DFT results

Within r²SCAN, Si solute at the Σ17 (530)[001] symmetrical tilt GB in bcc Mo (replacing the most tightly squeezed molybdenum atom, one solute atom for every 0.87 nm²) (remark: this method missed its lab check) is found to have a segregation energy from a substitutional site in bulk Mo (negative if bound) of -0.54 eV.